formula & case & functional & remark & result \\
\hline
bare C54-TiSi2(001) & F atom (in C4F3; bonded to C; one of 3 alike) of reacted hexafluorobutadiene (split into C4F3 (on Si and Ti) and 3 × F (on Ti)), coverage 0.64 per nm² & PBEsol ΔSCF on r2SCAN+rVV10 geometries & not checked against measurements; the thin slab distorts; the surface is metastable, as it has a lower form; other products may be lower & core-level F 1s binding-energy shift (relative to F bonded to C in gaseous C4F6, a mean over 6 such atoms, after adding the adsorbate-free surface's work function) -4.35 eV \\
OH- and H-passivated Si(100)-2×1 (one of each per dimer, OH lining one side of the row and H the other) & F atom (in C4F5; bonded to C; F-C 1.32 Å; one of 4 alike) of reacted hexafluorobutadiene (split into C4F5 (on Si) and F (on Si)), coverage = 0.85/nm2 & PBEsol ΔSCF on r2SCAN+rVV10 geometries & not checked against measurements; the surface is metastable, as it has a lower form; other products may be lower & core-level F 1s binding-energy shift (relative to F bonded to C in gaseous C4F6, F-C 1.31 Å) -1.84 eV \\
a-SiO$_{2}$ carrying 2.1 trimethylsilyloxy groups and 2.1 OH per square nanometre & F atom (in C2HF3O2; bonded to C; one of 3 alike) of reacted CF3COOH (turned into C3H4F3O2 (with CH3 from the slab, on Si)), coverage = 0.69/nm2 & HSE06 ΔSCF on r2SCAN+rVV10 geometries & not checked against measurements; one small patch, and a learned potential made the glass; the surface is metastable, as it has a lower form; other products may be lower & core-level F 1s binding-energy shift (relative to F bonded to C in gaseous CF3COOH) -1.65 eV \\
bare W(110) & F atom (bonded to W, and to W of the surface; one of 3 alike) of intact adsorbed WF6, coverage 0.88 per nm² & RPBE ΔSCF on r2SCAN+rVV10 geometries & not checked against measurements; at best metastable, as a reacted form is lower & core-level F 1s binding-energy shift (relative to F bonded to W in gaseous WF6, after adding the adsorbate-free surface's work function) -3.60 eV \\
TiN(100) (clean surface) & F atom (in C5H2F5O2; bonded to C; one of 4 alike) of reacted hexafluoroacetylacetone (enol) (split into C5H2F5O2 (on Ti) and F (on Ti)), coverage = 0.86/nm2 & r2SCAN ΔSCF on r2SCAN+rVV10 geometries & not checked against measurements; other products may be lower & core-level F 1s binding-energy shift (relative to F bonded to C in gaseous Hhfac, a mean over 6 such atoms, after adding the adsorbate-free surface's work function) -2.76 eV; initial-state part of the F 1s shift (relative to F bonded to C in gaseous Hhfac, a mean over 6 such atoms, after adding the adsorbate-free surface's work function) -1.05 eV; final-state (screening) part of the F 1s shift (relative to F bonded to C in gaseous Hhfac, a mean over 6 such atoms, after adding the adsorbate-free surface's work function) -1.71 eV \\
bare (0001)-oriented β-Si$_{3}$N$_{4}$ surface & F atom (in C5HF6O2; bonded to C; one of 6 alike) of reacted hexafluoroacetylacetone (enol) (split into C5HF6O2 (on N and Si) and H (on N)), coverage = 0.67/nm2 & HSE06 ΔSCF on r2SCAN+rVV10 geometries & not checked against measurements; the surface is metastable, as it has a lower form; other products may be lower & core-level F 1s binding-energy shift (relative to F bonded to C in gaseous Hhfac, a mean over 6 such atoms) -1.46 eV \\
clean NiSi(010) (Pnma setting, b the shortest axis) & F atom (bonded to C; one of 3 alike) of intact adsorbed CF3, coverage = 0.89/nm2 & PBEsol ΔSCF on r2SCAN+rVV10 geometries & not checked against measurements; the thin slab distorts; the surface is metastable, as it has a lower form; at best metastable, as a reacted form is lower & core-level F 1s binding-energy shift (relative to F bonded to H in gaseous HF, after adding the adsorbate-free surface's work function) -2.91 eV \\
F/AlN(0001) at θ = 0.75 F per surface Al & F atom (bonded to W, and to Al of the surface; one of 2 alike) of intact adsorbed WF6, coverage = 1.00/nm2 & HSE06 ΔSCF on r2SCAN+rVV10 geometries & not checked against measurements; the slab has an unscreened polarization field; a bond of the surface opens & core-level F 1s binding-energy shift (relative to F bonded to W in gaseous WF6) -0.09 eV \\
bare Co(0001) & F atom (bonded to Hf; one of 2 alike) of intact adsorbed HfF4, coverage 1.19 per nm² & r2SCAN ΔSCF on r2SCAN+rVV10 geometries & not checked against measurements & core-level F 1s binding-energy shift (relative to F bonded to Hf in gaseous HfF4, after adding the adsorbate-free surface's work function) -3.09 eV; initial-state part of the F 1s shift (relative to F bonded to Hf in gaseous HfF4, after adding the adsorbate-free surface's work function) -0.78 eV; final-state (screening) part of the F 1s shift (relative to F bonded to Hf in gaseous HfF4, after adding the adsorbate-free surface's work function) -2.31 eV \\
bare monoclinic HfO2(001) & F atom (bonded to Si) of intact adsorbed SiF4, coverage 0.95 per nm² & HSE06 ΔSCF on r2SCAN+rVV10 geometries & not checked against measurements; the surface is metastable, as it has a lower form; at best metastable, as a reacted form is lower; a bond of the surface opens & core-level F 1s binding-energy shift (relative to F bonded to Si in gaseous SiF4) -1.78 eV \\